Calculated properties

Crystal, Case, Functional, Quadrupole coupling eQVzz/h of ⁶⁷Zn [MHz], Net spin on the atom (in its Voronoi cell) [electrons]
zinc oxide (ZnO), "(Cu_{Zn}–Li_{i}) defect complex, charge +1, spin 1/2, about C1 symmetry, nucleus: Zn with 4 O at 1.90 to 2.03 Å and 1 Li at 2.42 Å, 3.49 Å from the atom with the most spin", r2SCAN on HSE06 geometries, -17.5, 0.001